Crystal; Space group; Case; Theory; Strain energy E_s [meV per atom]; Uniaxial stress (tension positive) [GPa]
W2MoO9; Cmmm; +1.6% uniaxial strain along [001], other dimensions held; PBE; 5.921; 7.894